Computed values

crystal	space group	system	functional	remark	result
monoclinic Sc2O3	-	neutral vacancy on the scandium sublattice (site 1 of 3), calculated in a cell of 30 atoms	vdW-DF-cx	-	cell spin magnetic moment 3 Bohr magnetons; maximum local spin moment 0.597 Bohr magnetons
monoclinic Li6GeMoO8	P2	neutral vacancy on the lithium sublattice (site 5 of 6), calculated in a cell of 32 atoms	DFT-LDA	-	cell spin magnetic moment 1 Bohr magnetons; maximum local spin moment 0.161 Bohr magnetons
MnAu2	I4/mmm	Ga substituting for Au, 1 in 18	DFT (r2SCAN)	doubtful	cell spin magnetic moment 38.27 Bohr magnetons
monoclinic GeSi5N8	Pm	neutral vacancy on the nitrogen sublattice (site 5 of 8), calculated in a cell of 28 atoms	DFT (PBE)	doubtful	cell spin magnetic moment 0.423 Bohr magnetons; maximum local spin moment 0.118 Bohr magnetons